Calculated properties

## m-hafnium oxide, hydrogen interstitial next to a calcium atom occupying a hafnium lattice site, spin-polarized, total moment 1 μB at charge state +2 and 0 μB at charge state +1
HISS results
remark: the same atoms are lower as another defect
configuration coordinate displacement ΔQ for the +2/+1 transition: 3.60 amu^½ Å
peak atomic displacement for the +2/+1 charge-state pair: 0.15 Å

## cubic yttrium oxide (space group Ia3̄, #206), oxygen self-interstitial, spin-polarized, total moment 1 μB at charge state +1 and 0 μB at charge state 0
HSE results
configuration coordinate displacement ΔQ for the +1/0 transition: 3.84 amu^½ Å
peak atomic displacement for the +1/0 charge-state pair: 0.47 Å

## BN (space group F-43m), Cu on B's site, net spin 1 μB at charge -1 and 0 μB at charge -2
r²SCAN results
configuration coordinate displacement ΔQ for the -1/-2 transition: 0.47 amu^½ Å
peak atomic displacement for the -1/-2 charge-state pair: 0.04 Å

## HfZrO₄ (HZO) (space group Pc, #7), oxygen vacancy next to a silicon atom occupying a hafnium lattice site, on the O sublattice with 2 Hf and 1 Zr neighbours, average bond length 2.11 Å, total magnetization 1 μB for q = -1 and 0 μB for q = -2
HSE results
remark: it has rearranged away from the named sites
configuration coordinate displacement ΔQ for the -1/-2 transition: 3.49 amu^½ Å
peak atomic displacement for the -1/-2 charge-state pair: 0.39 Å